Simulation summary

monoclinic HfO2 [P21/c], Ca_Hf-Nb_Hf, charge 0, spin 1/2, about C1 symmetry, nucleus: Hf with 7 O at 2.04 to 2.20 Å, 2.09 Å from the atom with the most spin by r2SCAN on HSE06 geometries (remark: this charge is never the stable one; the isotropic part lacks core polarization) → A_iso(¹⁷⁷Hf) -21.6 MHz, axial part (A∥ − A_iso)/2 of the ¹⁷⁷Hf hyperfine tensor -0.72 MHz